extra N atom at an interstitial site near the amorphous HfO₂/amorphous In₃GaZn₂O₈ interface, 0.6 Å into the amorphous In3GaZn2O8 from interface 2, bonded to 2 O at charge +3, bonded to 2 Hf + 1 In + 1 O at charge -1 by HISS (remark: one site in one model; a metastable level in HSE06; the glass itself may hold the carrier; includes a wider rearrangement of the stack; not converged with the cell's size; the same calculation in HSE06 missed its lab check) -> E_t − E_v (+2/0), a-In₃GaZn₂O₈ 2.52 eV
N on O's site with added H near the interface of amorphous Al2O3 on amorphous In3GaZn2O8, 6.9 Å into the amorphous In3GaZn2O8 from interface 1 by HISS (remark: one site in one model; a metastable level in HSE06; the glass itself may hold the carrier; includes a wider rearrangement of the stack; its depth differs with its charge; the same calculation in HSE06 missed its lab check) -> E_t − E_v (+3/+2), a-In₃GaZn₂O₈ 2.38 eV